With RPBE//rev-vdW-DF2, we obtain for the reaction CH2NH2* → CH2NH* + H* on Al/Sc-terminated Al3Sc(111) a transition-state energy relative to the adsorbed reactant of 1.25 eV.
Calculations on the reaction cyclo[CH2CH2CH2CH2CH2CH]* → cyclo[CH2CH2CH2CH2CHCH]* + H* on Ni(111) with rev-vdW-DF2 (remark: this method missed its lab check) yield a transition-state energy relative to the adsorbed reactant of 0.37 eV.
With RPBE//rev-vdW-DF2, we obtain for the reaction Mo(NH2)Cp2* → Mo(NH2)(Cp)* + (Cp)* on Mo/N-terminated β-Mo2N(001) a transition-state energy relative to the adsorbed reactant of 0.73 eV.
With RPBE//rev-vdW-DF2, we obtain for the reaction SiH3N(C(CH3)(NCH(CH3)2))(CH(CH3)2)* → SiH2N(C(CH3)(NCH(CH3)2))(CH(CH3)2)* + H* on Co/Si-terminated CoSi(100) (remark: it probably has a faster way to split) a transition-state energy relative to the adsorbed reactant of 0.27 eV and a transition-state energy relative to the gas-phase reactant of 0.03 eV.
With optB88-vdW//rev-vdW-DF2, we obtain for CH3CH2O(a) → CH3CHO(a) + H(a) on the Ir(111) facet (remark: the same calculation in rev-vdW-DF2 missed its lab check) a transition-state energy relative to the adsorbed reactant of 0.23 eV.
Calculations on Rh(CH2CHCH2)* dissociation into Rh* and CH2CHCH2* on O-precovered Rh(111) (11.9 O/nm²) (1.01 nm² cell) with optB88-vdW//rev-vdW-DF2 (remark: the same calculation in rev-vdW-DF2 missed its lab check on clean surfaces' barriers; the layer rearranges into a higher form than its reference, and a lower one may exist; the barrier may be too high, as the path starts above the reactants' lowest state) yield a transition-state energy relative to the adsorbed reactant of 2.20 eV and an activation barrier for the back reaction starting from separately adsorbed products of 1.45 eV.
With optB88-vdW//rev-vdW-DF2, we obtain for the reaction HI* → H* + I* on Al/Ni-terminated NiAl(110) precovered with 10.7 O per nm² (0.94 nm² cell) (remark: the same calculation in rev-vdW-DF2 missed its lab check on clean surfaces' barriers; the surface itself rearranges; an adsorbed state may be short-lived; the saddle is mainly another motion than the bond's breaking) a transition-state energy relative to the adsorbed reactant of 0.15 eV.
Calculations on the reaction Me-amd* → CH3CNCH3* + CH3N* on Si-terminated IrSi(011) (axes b < a < c) (Me-amd: N,N'-dimethylacetamidinate) with optB88-vdW//rev-vdW-DF2 (remark: the same calculation in rev-vdW-DF2 missed its lab check) yield a transition-state energy relative to the adsorbed reactant of 1.08 eV.
Calculations on *Al(C2H5)2F → *Al(C2H5)2 + *F on Al3Ta(110) (Al-terminated) with optB88-vdW//rev-vdW-DF2 (remark: the same calculation in rev-vdW-DF2 missed its lab check) yield a transition-state energy relative to the adsorbed reactant of 0.68 eV and a transition-state energy relative to the gas-phase reactant of -1.06 eV.
Calculations on splitting of Al(C2H5)3* into Al(C2H5)2* and C2H5* on Al-terminated γ-TiAl(110) with rev-vdW-DF2 (remark: this method missed its lab check; it probably has a faster way to split; a reactant or product has no intact minimum) yield a transition-state energy relative to the adsorbed reactant of 0.02 eV and a transition-state energy relative to the gas-phase reactant of -1.12 eV.
With rev-vdW-DF2, we obtain for the surface reaction HCOOH_ads → COOH_ads + H_ads on Mo(110) with 10.7 × 10¹⁴ cm⁻² of preadsorbed O (1.12 nm² cell) (remark: this method missed its lab check on clean surfaces' barriers; the layer rearranges into a lower form than its reference; the layer has a lower arrangement that the search missed; the barrier may be far too high, as the path may not begin at the reactant's lowest pose; counts from the reactant's rearranged layer; the top may be too high, as its layer is in a higher form than the reactant's) a transition-state energy relative to the adsorbed reactant of 0.71 eV and an activation barrier for the back reaction starting from separately adsorbed products of 1.38 eV.
Calculations on the reaction Al(C2H5)2(Cp)* → Al(C2H5)2* + (Cp)* on Al/Ir-terminated IrAl(110) with rev-vdW-DF2 (remark: this method missed its lab check) yield a transition-state energy relative to the adsorbed reactant of 0.80 eV and a transition-state energy relative to the gas-phase reactant of -2.50 eV.
With r²SCAN+rVV10//rev-vdW-DF2, we obtain for the reaction Al(acac)I* → AlI* + acac* on Al-terminated θ-CuAl2(001) (acac: acetylacetonate) (remark: the same calculation in rev-vdW-DF2 missed its lab check; the surface itself rearranges) a transition-state energy relative to the adsorbed reactant of 1.24 eV.
Calculations on H2* cracking to 2 atomic H* on a NiSi(111) slab with an Ni/Si mixed termination with rev-vdW-DF2 (remark: this method missed its lab check) yield a transition-state energy relative to the adsorbed reactant of 0.18 eV and a transition-state energy relative to the gas-phase reactant of 0.12 eV.
Calculations on RuCl2(CO)(a) → RuCl(CO)(a) + Cl(a) on the Ru(0001) facet with optB88-vdW//rev-vdW-DF2 (remark: the same calculation in rev-vdW-DF2 missed its lab check; the saddle is mainly another motion than the bond's breaking) yield a transition-state energy relative to the adsorbed reactant of 0.07 eV.
With rev-vdW-DF2, we obtain for the formation of CH3CH2CHC* and an adsorbed hydrogen atom from CH3CH2CH2C* on silicon-terminated C49-type TiSi2(021) (Miller indices for a < c < b) (remark: this method missed its lab check) a transition-state energy relative to the adsorbed reactant of 0.98 eV.